Computed values

We ran HSE06 hybrid DFT on a two-dimensional structure of molybdenum disulfide (two monolayers stacked with a 180° twist, sulfur above molybdenum) and found that its calculated minimum vertical band gap is 2.364 eV.
We ran SevenNet-0 (machine-learned potential) on monoclinic ordered ZrGe<sub>0.5</sub>Si<sub>0.5</sub>O<sub>4</sub> in Pm and found that its formation energy per atom is -2.63 eV atom⁻¹.
When a two-dimensional structure of cadmium chloride (bilayer, 0° twist, Cl atop Cl) is calculated with DFT-LDA, the bilayer binding energy is 0.052 J m-2.
When orthorhombic CoNi<sub>3</sub>Fe<sub>3</sub>Mn in Amm2 (SL with (m, n) = (1, 1)) is calculated with DFT (PBEsol), the volume per atom is 11.2 Å^3/atom.
We ran DFT (PBE) on monoclinic ordered Hf<sub>0.5</sub>Zr<sub>0.5</sub>TiN in Pm (SL with (m, n) = (1, 1)) and found that its average distance from Zr to its 3 nearest neighbors is 2.256 Å and its average distance from Hf to its 3 nearest neighbors is 2.238 Å.
We ran DFT (PBEsol) on BAlSb2 in P3m1 and found that its formation energy per atom is 0.33 eV atom⁻¹.
When CuPt-ordered InAs<sub>0.5</sub>Sb<sub>0.5</sub> in R3m is calculated with revTPSS, the mean density of states in a window of roughly ±0.4 eV centred on E<sub>F</sub> is 0.067 states/eV per atom.
When trigonal ordered Mg<sub>0.5</sub>Hg<sub>0.5</sub>Te in P3m1 is calculated with SevenNet-0+D3(BJ) (machine-learned potential), the second-order elastic constant C<sub>44</sub> is 7.91 GPa, the Γ-point frequency of the computational cell's topmost phonon branch is 240.3 cm-1, the ν (Hill average) is 0.398, the isotropic aggregate V<sub>P</sub> is 2.970 km/s, the polycrystalline transverse sound velocity is 1.223 km/s and the Debye temperature from elastic wave velocities is 127.1 K.